According to r²SCAN, a cadmium substitutional on hafnium in monoclinic HfO₂ (net magnetization 1 μB (q = -1), 0 μB (q = -2)) (remark: one charge is never the lowest (negative U); such barriers missed their lab check, and real ones can be far lower) has an electron capture barrier E_b (classical, CCD, initial charge state q = -1) of 2.12 eV.

At the DD-r2SCAN level, a magnesium substitutional on silicon next to a tin substitutional on silicon in alpha-quartz O₂Si in P3₂21 (net magnetization 1 μB (q = +1), 0 μB (q = 0)) (remark: it has rearranged away from the named sites; the same atoms are lower as another defect; from an extrapolated curve; such barriers missed their lab check, and real ones can be far lower) shows a classical hole capture barrier at charge 0 from the configuration coordinate diagram of 0.30 eV.

According to DD-r2SCAN, interstitial W in wurtzite GaN in P63mc (net spin 1 μB at charge +3 and 2 μB at charge +2, in a metastable form at charge +2) (remark: from an extrapolated curve; such barriers missed their lab check, and real ones can be far lower) has an electron capture barrier E_b (classical, CCD, initial charge state q = +3) of 0.43 eV and a classical hole capture barrier at charge +2 from the configuration coordinate diagram of 0.88 eV.

At the HSE06 level, the gallium vacancy next to the oxygen vacancy in monoclinic GaInO₄Zn in P2/m (ordered cation arrangement, at the O site with 2 Ga and 2 Zn nearest neighbours, mean distance 2.03 Å, net magnetization 1 μB in charge state +2 and 2 μB in charge state +1, metastable structure in charge state +1) (remark: one charge is never the lowest (negative U); one charge would lose its carrier to a band; such barriers missed their lab check, and real ones can be far lower) shows a classical hole capture barrier at charge +1 from the configuration coordinate diagram of 0.52 eV.

According to HSE06, a substitutional antimony atom next to a chlorine interstitial in Si (net magnetization 0 μB (q = +2), 1 μB (q = +1)) (remark: one charge is never the lowest (negative U); the pair isn't bound at some charges; from an extrapolated curve; such barriers missed their lab check, and real ones can be far lower) has a classical hole capture barrier at charge +1 from the configuration coordinate diagram of 0.10 eV.

At the DD-r2SCAN level, Se on N's site in β-Si3N4 in P63/m (on the N site with 3 Si neighbours at a mean 1.73 Å, net spin 1 μB at charge +2 and 0 μB at charge +1, in a metastable form at charge +1) (remark: such barriers missed their lab check, and real ones can be far lower) shows a classical hole capture barrier at charge +1 from the configuration coordinate diagram of 0.00 eV and a Marcus-theory energy barrier to hole capture, initial charge +1 of 0.00 eV.

At the r²SCAN level, a fluorine substitutional on carbon in 4H-CSi in P6₃mc (at the k site of the C sublattice, magnetization 1 μB (charge state 0) and 0 μB (charge state -1), metastable geometry in charge state -1) (remark: one charge would lose its carrier to a band; such barriers missed their lab check, and real ones can be far lower) shows an electron capture barrier E_b (classical, CCD, initial charge state q = 0) of 0.16 eV and an electron capture barrier from Marcus theory (initial charge state 0) of 0.15 eV.

According to HISS, interstitial Co in alpha-Al2O3 in R-3c (net spin 3 μB at charge +2 and 2 μB at charge +1) (remark: such barriers missed their lab check, and real ones can be far lower) has a classical hole capture barrier at charge +1 from the configuration coordinate diagram of 1.62 eV and a Marcus-theory energy barrier to hole capture, initial charge +1 of 1.60 eV.

At the r²SCAN level, a vanadium substitutional on indium in cubic In₂O₃ (In site surrounded by 6 O atoms averaging 2.19 Å away, m_tot(q = +2) = 0 μB, m_tot(q = +1) = 1 μB) (remark: such barriers missed their lab check, and real ones can be far lower) shows an electron capture barrier E_b (classical, CCD, initial charge state q = +2) of 0.06 eV.

At the DD-r2SCAN level, a phosphorus substitutional on silicon in tetragonal HfO₄Si in I4₁/amd (net magnetization 1 μB (q = -4), 0 μB (q = -5)) (remark: it has rearranged away from the named sites; one charge is never the lowest (negative U); an unsure charge correction; one vibration describes it poorly; such barriers missed their lab check, and real ones can be far lower) shows an electron capture barrier E_b (classical, CCD, initial charge state q = -4) of 0.32 eV and an electron capture barrier from Marcus theory (initial charge state -4) of 0.08 eV.

According to DD-r2SCAN, a vacancy of O next to interstitial H in β-Ga2O3 in C2/m (on the O site with 3 Ga neighbours at a mean 1.91 Å, net spin 1 μB at charge +2 and 0 μB at charge +1, in a metastable form at charge +2) (remark: one charge is never the lowest (negative U); the pair isn't bound at some charges; the host also self-traps holes; from an extrapolated curve; such barriers missed their lab check, and real ones can be far lower) has a classical hole capture barrier at charge +1 from the configuration coordinate diagram of 0.06 eV and a Marcus-theory energy barrier to hole capture, initial charge +1 of 0.08 eV.